## Cr$_{2}$Ru$_{3}$Ir$_{3}$ intermetallic (Fmmm, orthorhombic)
DFT-PBEsol results
formation energy: -0.09 eV atom⁻¹

## P$_{4}$Te$_{3}$ (R$\bar{3}$m, rhombohedral)
hybrid DFT (HSE06) results
remark: doubtful: it relaxed to a cell whose proportions differ from the given one's by over 8%
formation energy: 0.31 eV atom⁻¹

## BaCa$_{3}$Se$_{4}$ (barium calcium selenide) (Cmmm, orthorhombic)
SevenNet-l3i5+D3(BJ) (machine-learned potential) results
formation energy: -2.05 eV atom⁻¹

## Mg$_{2}$ZnI$_{6}$ (magnesium zinc iodide) (C2/m, monoclinic)
vdW-DF3-opt1 results
remark: doubtful: it includes the strain energy of another functional's geometry
formation energy: -1.20 eV atom⁻¹

## CaAl2Se4 (I-4)
DFT (r2SCAN) results
formation energy: -1.36 eV atom⁻¹

## BiGaO$_{3}$ (bismuth gallium oxide) (Pmc2$_{1}$, orthorhombic)
hybrid DFT (HSE06) results
formation energy: -1.50 eV atom⁻¹

## Pb$_{3}$GeO$_{6}$ (R$\bar{3}$, rhombohedral)
MACE-MPA-0 (machine-learned potential) results
formation energy: -1.27 eV atom⁻¹

## Li$_{3}$Ag$_{3}$In$_{2}$Al$_{4}$Se$_{12}$ (I$\bar{4}$, tetragonal)
r2SCAN+D3(BJ) results
formation energy: -0.92 eV atom⁻¹

## SnPb$_{3}$S$_{3}$Se (Pmmm, orthorhombic)
DFT-PBEsol results
formation energy: -0.52 eV atom⁻¹

## LiTiPdIn intermetallic (F$\bar{4}$3m, cubic)
AM05 results
formation energy: -0.48 eV atom⁻¹

## ZnAlAsS (R3m, rhombohedral)
PET-OMat-S (machine-learned potential) results
formation energy: -0.65 eV atom⁻¹

## Nb$_{2}$CuAg$_{3}$ intermetallic (P$\bar{6}$m2, hexagonal)
hybrid DFT (HSE06) results
formation energy: 0.26 eV atom⁻¹

## La$_{2}$Ir$_{2}$Zn intermetallic (Immm, orthorhombic)
DFT-PBEsol results
formation energy: -0.60 eV atom⁻¹

## TiPdAl intermetallic (P$\bar{6}$2m, hexagonal)
DFT-PBEsol results
formation energy: -0.66 eV atom⁻¹

## CdGa$_{2}$GeAs$_{4}$ (I$\bar{4}$2m, tetragonal)
DFT-PBEsol results
formation energy: -0.18 eV atom⁻¹

## Al$_{2}$SnGeSe$_{3}$S (Cm, monoclinic)
hybrid DFT (HSE06) results
formation energy: -0.63 eV atom⁻¹

## TiRh2Al3 (P4/mmm)
AM05 results
formation energy: -0.85 eV atom⁻¹

## ZnCdAs$_{2}$O$_{7}$ (Cc, monoclinic)
MACE-MPA-0 (machine-learned potential) results
formation energy: -1.42 eV atom⁻¹

## LiAg$_{5}$In$_{2}$Al$_{4}$Se$_{12}$ (I$\bar{4}$, tetragonal)
r2SCAN+D3(BJ) results
formation energy: -0.74 eV atom⁻¹

## TaGeSi (P4/mmm)
hybrid DFT (HSE06) results
remark: doubtful: it includes the strain energy of another functional's geometry
formation energy: -0.32 eV atom⁻¹

## ZnGaAl intermetallic (F$\bar{4}$3m, cubic)
DFT (r2SCAN) results
formation energy: 0.04 eV atom⁻¹

## Ag$_{2}$GeS$_{3}$ (Cmc2$_{1}$, orthorhombic)
optB88-vdW results
remark: doubtful: it includes the strain energy of another functional's geometry
formation energy: -0.31 eV atom⁻¹
measured: formation enthalpy -198 kJ/mol (298 K, EMF)

## Pd$_{3}$TeS$_{5}$ (Cm, monoclinic)
LAK results
remark: doubtful: it includes the strain energy of another functional's geometry
formation energy: -0.19 eV atom⁻¹

## Mg$_{4}$ZnO$_{5}$ (magnesium zinc oxide) (R3m, rhombohedral)
SevenNet-l3i5 (machine-learned potential) results
formation energy: -2.37 eV atom⁻¹

## YNi$_{3}$Cu$_{2}$ intermetallic (P6/mmm, hexagonal)
DFT (LDA) results
formation energy: -0.30 eV atom⁻¹

## HfTi$_{5}$N$_{6}$ (hafnium titanium nitride) (P$\bar{6}$m2, hexagonal)
r2SCAN+SOC results
formation energy: -1.81 eV atom⁻¹

## Ca$_{3}$Hf$_{2}$ZrO$_{9}$ (calcium hafnium zirconium oxide) (Cmmm, orthorhombic)
rVV10 results
remark: doubtful: it includes the strain energy of another functional's geometry
formation energy: -3.43 eV atom⁻¹

## Li$_{4}$NI (R$\bar{3}$m, rhombohedral)
hybrid DFT (HSE06) results
formation energy: -0.70 eV atom⁻¹

## AgAuZnGeTe4 (I-4)
hybrid DFT (HSE06) results
remark: doubtful: it includes the strain energy of another functional's geometry
formation energy: -0.25 eV atom⁻¹

## Zn2PN3 (Cmc21)
r2SCAN+D3(BJ) results
remark: doubtful: it includes the strain energy of another functional's geometry
formation energy: -0.58 eV atom⁻¹

## TaW$_{6}$ intermetallic (R$\bar{3}$m, rhombohedral)
vdW-DF2 results
formation energy: -0.06 eV atom⁻¹

## HgZnS$_{2}$ (mercury zinc sulfide) (I$\bar{4}$2d, tetragonal)
DFT (r2SCAN) results
formation energy: -0.61 eV atom⁻¹